Simulation summary

HSE06, as a correction to r2SCAN run on inverse spinel magnesium indium oxide (Imma), (110)-oriented surface finished: electron affinity by HSE06 = 3.89 eV, ionisation energy by HSE06 = 6.86 eV
HSE06, as a correction to r2SCAN run on Bi4Ta2O11 (P-1), (001)-oriented surface (remark: about 1.2 eV less on a face of like energy) finished: electron affinity by HSE06 = 3.41 eV, ionisation energy by HSE06 = 7.51 eV
HSE06, as a correction to r2SCAN run on GdScO3 (Pnma), (100) surface (remark: edges about 0.3 eV deeper on a face of like energy) finished: electron affinity by HSE06 = 0.88 eV, ionisation energy by HSE06 = 7.06 eV
HSE06, as a correction to r2SCAN run on Ag2Ta4O11 (R-3c), (11-20)-oriented surface finished: electron affinity by HSE06 = 3.86 eV, ionisation energy by HSE06 = 8.01 eV
HSE06, as a correction to r2SCAN run on Ag2Nb4O11 (Cc), (100) surface (remark: from the mean of two faces 0.9 eV apart) finished: electron affinity by HSE06 = 4.84 eV, ionisation energy by HSE06 = 8.60 eV
HSE06, as a correction to r2SCAN run on zircon-type calcium chromate, (100)-oriented surface finished: electron affinity by HSE06 = 4.79 eV, ionisation energy by HSE06 = 8.64 eV
HSE06, as a correction to r2SCAN run on Zn3O(SO4)2 (Cmcm), (001) surface (remark: from the mean of two faces 0.8 eV apart; about 1.7 eV more on a face of like energy) finished: electron affinity by HSE06 = 2.53 eV, ionisation energy by HSE06 = 8.13 eV
HSE06, as a correction to r2SCAN run on Ge2ON2 (Cmc21), (110) surface finished: electron affinity by HSE06 = 3.46 eV, ionisation energy by HSE06 at the most stable face = 7.91 eV
HSE06, as a correction to r2SCAN run on YVO4 (I41/amd), (100) surface finished: electron affinity by HSE06 = 4.19 eV, ionisation energy by HSE06 = 8.68 eV
HSE06, as a correction to r2SCAN run on zircon-type scandium arsenate, (100)-oriented surface finished: electron affinity by HSE06 = 3.16 eV, ionisation energy by HSE06 = 9.25 eV